Simulation summary

compound & symmetry & case & method & energy relative to the unstrained cell [meV/atom] & uniaxial stress, positive in tension [GPa] \\
\hline
SiO2 & Fd-3m & +2.4% uniaxial strain along [001] & PBE & 2.571 & 2.055 \\